First-principles data

According to WC, AlGaInAs3(010) surface [Imm2] (8.2 Å thick film) (remark: doubtful: it includes the strain energy of another functional's geometry) has a surface energy σ of 0.67 J m⁻².
According to PBEsol, the (100) surface of PtPdSi2 [Pmn21] (3.6 Å film) has an electronic density of states near the Fermi level (within about 0.4 eV) of 0.571 states/eV per atom.
According to PBE+D3(BJ), a 2D form of rhombohedral diantimony triselenide [R-3m] (layer count 1) has an energy of cleavage of 0.42 J m⁻².
According to PBEsol, Ru2TiTa [P4/mmm] (remark: doubtful: it includes the strain energy of another functional's geometry) has a heat of formation of -0.52 eV atom⁻¹.
According to r2SCAN+D3(BJ), Hf3SSe3Te2 [Cm] has an average volume per atom of 26.7 Å³/atom.
According to r²SCAN, Al2Sc3N5(100) surface [C2/m] (3.5 Å thick film) has a calculated Eg of 1.25 eV.
At the PBEsol level, SnFe2Ge [P-6m2] shows a heat of formation of -0.09 eV atom⁻¹.
According to r2SCAN+D3(BJ), ZrHf3Te3S2Se3 [Cm] (remark: doubtful) has an electronic density of states near the Fermi level (within about 0.4 eV) of 0.092 states/eV per atom.
At the PBE+D3(BJ) level, PtSnS2Se2 [P2/m] (remark: doubtful: the gap is so narrow that the bands may be inverted) shows a conduction-band effective mass of 0.61 m_0.
At the LDA level, a 2D form of SnSSe [C2/m] (layer count 1) shows an electron affinity χ of 5.40 eV.
According to PBE, NbTaAsP(010) surface [Pc] (9.6 Å thick film) has a mean nearest-neighbour distance of 2.515 Å, a film thickness (nucleus to nucleus) of 8.918 Å and a closest atom–atom distance of 2.388 Å.
At the PBE level, CuAsN2(110) surface [I-42d] (4.8 Å thick film) shows a vacuum work function of 5.13 eV.